When BeHg<sub>6</sub>Te<sub>7</sub> in R3m is calculated with DFT-r2SCAN, the lowest Γ-point phonon frequency excluding acoustic modes (imaginary reported as negative) is 13.88 1/cm.

When W<sub>2</sub>IrRh in Cmmm is calculated with DFT-r2SCAN, the volume is 14.8 Å3/atom.

We ran HSE06+D3(BJ) on ZrSn<sub>3</sub>S<sub>8</sub> in R-3m and found that its volume is 22.0 Å3/atom.

When Hg2Mg2Se3Te in P-4m2 (+1.6% biaxial strain in the (100) plane, other dimensions held) is calculated with DFT (LDA) (remark: doubtful: differences from other cells or methods may come from unequal k-meshes, smearings or other settings), the lowest Γ-point phonon frequency excluding acoustic modes (imaginary reported as negative) is 20.41 1/cm.